DFT results

At the r2SCAN+U level, CuRuO2 (P21/m) shows a net moment per magnetic atom with spins free to turn of 0.00 μB.

At the r2SCAN+U level, grattarolaite (Fe₃O₃(PO₄)) shows a net moment per magnetic atom with spins free to turn of 0.00 μB.